Q: What does PBEsol on HSE06 geometries give for Mn incorporated on the Ga sublattice next to Sc incorporated on the Ga sublattice (Mn_Ga–Sc_Ga) in gallium(III) nitride (GaN) (charge +1, spin 3/2, about Cs symmetry, nucleus: Ga with 4 N at 1.93 to 2.01 Å, 3.2 Å from the atom with the most spin, mean of 2 alike)?
A: The quadrupole coupling eQVzz/h of ⁶⁹Ga is 18.7 MHz and the net spin on the atom (in its Voronoi cell) is 0.009 electrons.